Calculated properties

formula & space group & system & method & remark & result \\
\hline
AgBaSi6 & P4/mmm & - & DFT (PBEsol) & - & formation energy from the elements 0.01 eV/atom \\
ordered Ta0.5Nb0.5Mo & Pm & - & r2SCAN meta-GGA & - & EPC constant λ 0.353; mean free path le of conduction electrons at 300 K 11.34 nm \\
AlInSc3Zn & I4/mmm & - & r2SCAN+D3(BJ)+SOC & - & calculated energy band gap 0.00 eV \\
MoSSe3V & P3m1 & - & r2SCAN+D3(BJ) & - & density ρ 5.848 g/cc; mean nearest-neighbour distance 2.463 angstrom; cell parameter a 3.275 angstrom; c 12.71 angstrom; mean bond length between the V site and its 6 nearest neighbours 2.473 angstrom \\
WNbMo4 & P-3m1 & - & SCAN+rVV10 & doubtful & density of electronic states g(E) within roughly 0.2 eV on either side of the Fermi level 0.493 states/eV per atom \\
CdMg3O4 & R-3m & - & DFT (PBEsol) & - & density ρ 5.049 g/cc; mean nearest-neighbour distance 2.145 angstrom; cell parameter a 3.055 angstrom; mean bond length between the Mg site and its 6 nearest neighbours 2.128 angstrom \\
Cd3ZnTe4 & Amm2 & +3% uniaxial strain along [100], other dimensions held & DFT (PBEsol) & without LO-TO splitting & highest phonon wavenumber at q = 0 (without LO–TO splitting) 160 cm^-1 \\
VAu & P4/nmm & on the lattice of TiAu & HSE06 hybrid DFT & - & net magnetic moment μ 0.93 μ_B/atom \\
Ga5InP5Sb & P3m1 & (0001) in-plane biaxial strain of -1.2% & r2SCAN meta-GGA & - & calculated energy band gap 0.19 eV \\
AuCaInLa & F-43m & - & SOGGA & without LO-TO splitting & highest phonon wavenumber at q = 0 (without LO–TO splitting) 172 cm^-1 \\
B2CO & I-42d & at 5 GPa & GLLB-SC & - & calculated energy band gap 4.92 eV \\
NiPd3In4 & Im-3m & - & DFT (PBEsol) & - & atomic volume 16.7 Å³/atom \\